Simulation summary

Q: What does r2SCAN+D3(BJ) give for La2SeF2Cl2 (space group R-3m, rhombohedral) (-2.4% uniaxial strain along [1-100])?
A: The atomic volume is 22.4 Å3/atom.

Q: What does r2SCAN give for Al3P2As (space group I-4m2, tetragonal) (at 1 GPa)?
A: The lowest zone-centre optic mode frequency (negative when imaginary) is 115.9 1/cm, the directionally averaged lattice thermal conductivity κ_L at 300 K is 56.36 W/(m K), the κ_L (⊥ c, 300 K) is 64.08 W/(m K) and the isotropic average of the lattice thermal conductivity tensor at 300 K in the absence of isotopic disorder is 56.36 W/(m K).

Q: What does r2SCAN give for corundum-type gallium sesquioxide (+3% biaxial strain in the (10-10) plane, other dimensions held)?
A: The calculated lowest direct bandgap is 2.979 eV.
Experimentally, unstrained Ga2O3 (α (corundum), R-3c) has a smallest direct gap of 5.3 eV.

Q: What does SOGGA11 give for wurtzite boron monophosphide (space group P63mc, hexagonal) (-3.6% uniaxial strain along [0001])?
A: The static k value is 9.6.
Measurements on unstrained BP (phase not stated) find a static permittivity of 11 (zero frequency).